InGaZnO4 [P2/m], Li on Zn's site next to a vacancy of In, an ordered alloy by HSE (remark: Li_Zn–v_In(-4) may not be converged; Li_Zn–v_In can rearrange into a lower defect) => complex binding energy ((Li<sub>Zn</sub>-V<sub>In</sub>)<sup>-4</sup> from Li<sub>Zn</sub><sup>-1</sup> + V<sub>In</sub><sup>-3</sup>, > 0 is attractive) -1.05 eV
Pd<sub>25</sub>Ge<sub>9</sub> [P-3], (10-10) surface, 2 Pd termination above Pd<sub>3</sub>Ge<sub>3</sub> by r²SCAN => electron work function 4.7 eV
CuAlSeS [I212121], N on S's site by r²SCAN with HSE06 band edges (remark: further charges may be stable) => acceptor ionization energy (0/−1) 0.70 eV, charge-state transition level (0/−1) under the CBM 1.92 eV
NiPSe<sub>3</sub> [C2/m], (130) surface, 2 Se termination above Se by r²SCAN+rVV10 => local magnetic moment of the topmost Ni atoms 0.74 μB
InLaTeO<sub>6</sub> [P312], (0001) surface, half a plane of La termination above 3 O by r²SCAN => surface energy 1.2 J m⁻²
InMgCuTe<sub>3</sub> [Cm], N<sub>Te</sub> center, lattice site 2a (0.84 0 0.6), growth environment most favourable for its incorporation by r²SCAN+rVV10 with HSE06 band edges => defect formation energy at the valence band maximum (q = 0) 2.67 eV, defect formation energy at the valence band maximum (q = -1) 2.72 eV
Cr<sub>2</sub>Na<sub>2</sub>O<sub>7</sub> [P-1], (001) surface, Na termination above NaO, from the bulk band edges by r²SCAN => electron affinity χ 3.8 eV
InAgSeS [I2<sub>1</sub>2<sub>1</sub>2<sub>1</sub>], (101) surface, Se termination above In, from the bulk band edges by HSE => electron affinity χ 4.9 eV
SrBa<sub>2</sub>B<sub>18</sub> [P4/mmm], (100) surface, 3 B termination above 12 B by r²SCAN => electron work function 4.2 eV
Ni<sub>2</sub>ZrP<sub>2</sub> [I4/mmm], (001) surface, half a plane of Zr termination above P by r²SCAN => surface energy 1.2 J m⁻²
KSbO3-type Ir<sub>3</sub>La<sub>3</sub>O<sub>11</sub> by r²SCAN => ΔH<sub>f</sub> -2.2 eV atom⁻¹
Cs4Mg3H10 [Cmce], Al on Mg's site, site 4a at 0 0 0, in equilibrium with the phases into which the crystal would decompose by r²SCAN with HSE06 band edges (remark: further charges may be stable) => defect formation energy at the valence band maximum (q = +1) -2.33 eV, defect formation energy at the valence band maximum (q = -1) 5.93 eV
Zn<sub>4</sub>B<sub>6</sub>O<sub>13</sub> [I-43m], N<sub>O</sub> center, on the 2a site, fractional coordinates 0, 0, 0 by HSE (remark: further charges may be stable) => acceptor ionization energy (0/−1) 1.58 eV, charge-state transition level (0/−1) under the CBM 3.90 eV
Ba<sub>6</sub>Si<sub>2</sub>O [P2<sub>1</sub>/c], (10-1) surface, Ba termination above Ba and Ba, from the bulk band edges by r²SCAN => IP 2.0 eV
La<sub>2</sub>C<sub>3</sub> [I-43d], (110) surface, half a plane of C termination above C by r²SCAN => electron work function 2.9 eV
Pr4Ga2O9 [P21/c], interstitial Pr by r²SCAN with HSE06 band edges => number of unpaired electrons outside 4f shells in charge state +3 0.00, number of unpaired electrons outside 4f shells in charge state +2 1, number of unpaired electrons outside 4f shells in charge state +1 0.00
GaPoBr [P2<sub>1</sub>/c], Si<sub>Ga</sub> center, under the most favorable growth conditions for the defect by r²SCAN+rVV10 with HSE06 band edges => defect formation energy at the valence band maximum (q = +1) -0.31 eV, defect formation energy at the valence band maximum (q = 0) 1.21 eV, defect formation energy at the valence band maximum (q = -1) 2.98 eV
MgAl2TiO6 [R3], Be on Al's site, site 3a at 0 0 0.21 by r²SCAN with HSE06 band edges => PL band width W(300 K) for electron capture by the 0 state 0.74 eV
rutile GeO<sub>2</sub> [P4<sub>2</sub>/mnm], Cl<sub>O</sub> center, under the most favorable growth conditions for the defect by r²SCAN with HSE06 band edges => defect formation energy at mid-gap 3.18 eV
MgHg2Se3 [Imm2], F on Se's site, site 2b at 0 0.5 0.27, in the growth that favours it most by r²SCAN+rVV10 with HSE06 band edges => defect formation energy at mid-gap 0.78 eV
NaRbS [P4/nmm], N<sub>S</sub> center, under the most favorable growth conditions for the defect by r²SCAN+rVV10 with HSE06 band edges => defect formation energy at mid-gap 2.40 eV
CaY2S4 [Pnma], interstitial Y by r²SCAN with HSE06 band edges => number of unpaired electrons in the +3 charge state 0.00, number of unpaired electrons in the +2 charge state 1, number of unpaired electrons in the +1 charge state 2
ZnCd<sub>2</sub>Se<sub>3</sub> [Imm2], Se<sub>Cd</sub> center, under the most favorable growth conditions for the defect by r²SCAN+rVV10 with HSE06 band edges => defect formation energy at the valence band maximum (q = +2) 1.08 eV, defect formation energy at the valence band maximum (q = +1) 1.16 eV, defect formation energy at the valence band maximum (q = 0) 1.60 eV, defect formation energy at the valence band maximum (q = -1) 3.31 eV, defect formation energy at the valence band maximum (q = -2) 4.74 eV
spinel MgY<sub>2</sub>S<sub>4</sub>, Ho<sub>Y</sub> center by HSE (remark: 4f levels left out) => charge-state transition level (+2/0) referenced to the VBM 0.01 eV, charge-state transition level (+2/0) under the CBM 2.78 eV